First-principles data

With AM05, we obtain for Mn2GeSe4 (space group Cmmm) (remark: not the ground state) a net magnetic moment of 0.0 μB/atom.
With DFT (PBEsol), we obtain for Zr6Cr3NiIr2 (space group Cmmm) a net magnetic moment of 0.2 μB/atom.
With r2SCAN+rVV10, we obtain for Mg3Mn3Se4Te2 (space group P3m1) (remark: not the ground state) a net magnetic moment of 1.2 μB/atom.
With PBEsol+SOC, we obtain for wolframite nickel tungsten oxide (remark: not the ground state) a net magnetic moment of 0.3 μB/atom.
Calculations on RuCo2Ag (space group P3m1) (at 6 GPa) with OFR2 yield a net magnetic moment of 0.8 μB/atom.
Calculations on NbIrTiAl (space group F-43m) with optB88-vdW (remark: not the ground state) yield a net magnetic moment of 0.6 μB/atom.
Calculations on β-TiBr3 (space group P63/mcm) (at 3 GPa) with optB86b-vdW yield a net magnetic moment of 0.0 μB/atom.
With DFT (r2SCAN), we obtain for MgVO3 (space group Cmcm) (-3% uniaxial strain along [001]) a net magnetic moment of 0.2 μB/atom.
Calculations on TiBiS2 (space group P-6m2) (+5.4% shear strain between [11-20] and [0001]) with DFT (PBEsol) yield a net magnetic moment of 0.1 μB/atom.
Calculations on ScMnRh2 (space group P4/mmm) with hybrid DFT (HSE06) yield a net magnetic moment of 1.2 μB/atom.
Calculations on MgFeNi2C (space group P4/mmm) with PBEsol+SOC yield a net magnetic moment of 0.0 μB/atom.
Calculations on RuBr3 (space group C2/m) with hybrid DFT (HSE06) yield a net magnetic moment of 0.2 μB/atom.
With HISS, we obtain for D022 VPd3 (space group I4/mmm) a net magnetic moment of 0.7 μB/atom.
With DFT (PBEsol), we obtain for L12 FePt3 (space group Pm-3m) (remark: not the ground state) a net magnetic moment of 1.1 μB/atom. Measurements on FePt3 (disordered, Fm-3m) find a saturation moment per atom of 1 μB (disordered by plastic deformation, 24.9 at.% Fe).
With hybrid DFT (HSE06), we obtain for MnCd3Se4 (space group P-42m) (on the lattice of MnHg3Se4) a net magnetic moment of 0.0 μB/atom.
Calculations on ErCu4Zn (space group F-43m) (on the lattice of ScCu4Zn) with DFT (LDA) yield a net magnetic moment of 0.4 μB/atom.
With hybrid DFT (HSE06), we obtain for Sr4Mn4Sn3Ge (space group I4mm) (remark: not the ground state) a net magnetic moment of 1.6 μB/atom.
Calculations on CoFBr (space group P21/m) (on the lattice of CoFCl) with hybrid DFT (HSE06) yield a net magnetic moment of 1.0 μB/atom.
With hybrid DFT (HSE06), we obtain for ordered ScZr0.5Ti0.5Ag4 (space group I4/mmm) a net magnetic moment of 0.1 μB/atom.
With LDA (VWN), we obtain for LaNiSb (space group F-43m) (on the lattice of LuNiSb) a net magnetic moment of 0.0 μB/atom.
Calculations on Na2Rh (space group Fm-3m) (at 1 GPa) with TASK yield a net magnetic moment of 0.3 μB/atom.
Calculations on VAu2 (space group Cmcm) with DFT (PBEsol) yield a net magnetic moment of 0.0 μB/atom.
Calculations on Fe3GaAl2 (space group P4/mmm) (-2.4% biaxial strain in the (001) plane) with hybrid DFT (HSE06) yield a net magnetic moment of 1.3 μB/atom.
Calculations on Zr3FeRh2 (space group P4/mmm) with DFT (PBEsol) yield a net magnetic moment of 0.1 μB/atom.